Computed values

r2SCAN+rVV10 predicts that Co-doped layered hexagonal ZnO (4.17% of cation sites, layers held flat) (no applied stress, one SQS realization with cell contents Zn46Co2O48) has a mean Bader charge on Zn atoms of 1.31 e, a mean Bader charge on Co atoms of 1.29 e and a mean Bader charge on O atoms of -1.31 e.
r2SCAN+rVV10 gives layered hexagonal (held flat) Zn0.67Mg0.33O with La on 4.17% of the cation sites and compensating vacancies on 2.08% of the cation sites (stress-free, one quasi-random Zn29Mg16La2O48 cell) a mean Bader charge on Zn atoms of 1.30 e, a mean Bader charge on Mg atoms of 1.74 e, a mean Bader charge on La atoms of 2.05 e and a mean Bader charge on O atoms of -1.45 e.
r2SCAN+rVV10 gives rocksalt-structured Zn0.67Mg0.33O with substitutional Sr at a cation fraction of 16.7% (no applied stress, one SQS realization with cell contents Zn24Mg16Sr8O48) a mean Bader charge on Zn atoms of 1.28 e, a mean Bader charge on Mg atoms of 1.75 e, a mean Bader charge on Sr atoms of 1.52 e and a mean Bader charge on O atoms of -1.48 e.